DFT results

free-standing (010) slab of polar orthorhombic (Pca21) ZrO₂ with 4 cation layers, polar axis ∥ c, uncapped, with in-plane lattice relaxation, areas quoted as cut by r2SCAN+rVV10 (remark: not checked against measurements; the k-mesh can miss a band edge) → χ (bulk CBM, two-surface average) 3.42 eV
freestanding (011)-oriented nonpolar Pbcn Hf₀.₅Zr₀.₅O₂ thin film with a thickness of 8 cation layers, indexing cell: 4.9 × 5.7 × 5.2 Å, cation order: alternating Hf/Zr planes, adsorbates: none by HSE06 on r2SCAN+rVV10 geometries (remark: not checked against measurements; the k-mesh can miss a band edge) → E_EA from the bulk CB edge on the high-vacuum-level side of the film 2.46 eV, electron affinity from the bulk CBM at the surface with the lower vacuum level 2.18 eV
free-standing (110) slab of polar orthorhombic (Pca21) HfO₂ with 12 cation layers, polar axis along c, clean surfaces by one-shot HSE06 on r2SCAN+rVV10 orbitals and geometries (remark: not checked against measurements; the k-mesh can miss a band edge) → χ (bulk CBM, two-surface average) 0.74 eV